monoclinic ZrO2 (P2_1/c), Ir replacing Zr (IrZr), net spin moment: 4 μB for charge +3, 3 μB for charge +2; DD-r²SCAN (remark: the spin is unsure; the host also self-traps holes; from an extrapolated curve; such barriers missed their lab check, and real ones can be far lower); classical hole capture barrier at charge +2 from the configuration coordinate diagram: 0.05 eV; activation barrier for capture of a hole at charge +2, Marcus model: 0.05 eV
4H-SiC, C–vacancy complex (CSi–VSi), hk configuration on the Si sublattice, M = 0 μB (q = 0) and 1 μB (q = -1), metastable geometry in the -1 charge state; HSE06 (remark: the spin is unsure; may be a broken-symmetry spin state; from an extrapolated curve; such barriers missed their lab check, and real ones can be far lower); classical hole capture barrier at charge -1 from the configuration coordinate diagram: 1.37 eV
rutile TiO2 (P42/mnm), vanadium (V, which isn't a vacancy) on Ti's site, net spin 1 μB at charge 0 and 2 μB at charge -1; HISS (remark: depends on the cell's size; the host also self-traps holes; such barriers missed their lab check, and real ones can be far lower); classical hole capture barrier at charge -1 from the configuration coordinate diagram: 0.60 eV; activation barrier for capture of a hole at charge -1, Marcus model: 0.21 eV
diamond cubic Si (Fd-3m), Zn–Si complex (Zn_Si–Si_i), net spin moment: 0 μB for charge +2, 1 μB for charge +1; r2SCAN (remark: it has rearranged away from the named sites; such barriers missed their lab check, and real ones can be far lower); classical hole capture barrier at charge +1 from the configuration coordinate diagram: 0.00 eV; activation barrier for capture of a hole at charge +1, Marcus model: 0.00 eV
hexagonal GeO2, F replacing O (FO), net spin moment: 0 μB for charge +1, 1 μB for charge 0; HSE06 (remark: one charge is never the lowest (negative U); one vibration describes it poorly; such barriers missed their lab check, and real ones can be far lower); classical hole capture barrier at charge 0 from the configuration coordinate diagram: 1.14 eV
Cu2O (Pn-3m), interstitial H, net spin 1 μB at charge 0 and 0 μB at charge -1, in a metastable form at charge -1; r2SCAN (remark: one charge would lose its carrier to a band; such barriers missed their lab check, and real ones can be far lower); classical electron trapping barrier from configuration-coordinate potential energy curves, defect charge 0 before capture: 0.27 eV; nonradiative electron capture barrier in the Marcus approximation, charge state 0 before capture: 0.29 eV; classical hole capture barrier at charge -1 from the configuration coordinate diagram: 2.32 eV
wurtzite AlN, Li replacing Al (LiAl), total magnetic moment 3 μB for q = +1 and 2 μB for q = 0, metastable configuration at q = 0; HISS (remark: the spin is unsure; such barriers missed their lab check, and real ones can be far lower); classical hole capture barrier at charge 0 from the configuration coordinate diagram: 0.00 eV; activation barrier for capture of a hole at charge 0, Marcus model: 0.00 eV
wurtzite GaN (P6_3mc), B–Ca complex (BGa–CaGa), net spin moment: 1 μB for charge 0, 0 μB for charge -1; DD-r²SCAN (remark: from an extrapolated curve; such barriers missed their lab check, and real ones can be far lower); classical hole capture barrier at charge -1 from the configuration coordinate diagram: 0.17 eV
monoclinic HfO2 (P2_1/c), Y–H complex (Y_Hf–H_i), total magnetic moment 1 μB for q = -1 and 0 μB for q = -2, metastable configuration at q = -1; DD-r²SCAN (remark: one charge is never the lowest (negative U); the pair isn't bound at some charges; the host also self-traps holes; such barriers missed their lab check, and real ones can be far lower); classical hole capture barrier at charge -2 from the configuration coordinate diagram: 0.73 eV; activation barrier for capture of a hole at charge -2, Marcus model: 0.24 eV
ordered Hf0.5Zr0.5O2 (Pc), C replacing O (CO), O site, CN = 2 Hf + 2 Zr, ⟨d⟩ = 2.19 Å, M = 0 μB (q = +2) and 1 μB (q = +1), metastable geometry for q = +1; r2SCAN (remark: it has rearranged away from the named sites; one charge is never the lowest (negative U); the host also self-traps holes; such barriers missed their lab check, and real ones can be far lower); classical hole capture barrier at charge +1 from the configuration coordinate diagram: 1.95 eV
bixbyite In2O3 (Ia-3), N on O's site next to interstitial H, net spin 1 μB at charge +1 and 0 μB at charge 0, in a metastable form at charge 0; DD-r²SCAN (remark: one charge is never the lowest (negative U); such barriers missed their lab check, and real ones can be far lower); classical electron trapping barrier from configuration-coordinate potential energy curves, defect charge +1 before capture: 0.01 eV; nonradiative electron capture barrier in the Marcus approximation, charge state +1 before capture: 0.01 eV
antiferrodistortive SrTiO3, Mo replacing Ti (MoTi), net spin moment: 1 μB for charge +1, 2 μB for charge 0; HISS (remark: depends on the cell's size; may include a distortion of the host itself; such barriers missed their lab check, and real ones can be far lower); classical electron trapping barrier from configuration-coordinate potential energy curves, defect charge +1 before capture: 0.00 eV; nonradiative electron capture barrier in the Marcus approximation, charge state +1 before capture: 0.00 eV; activation barrier for capture of a hole at charge 0, Marcus model: 0.95 eV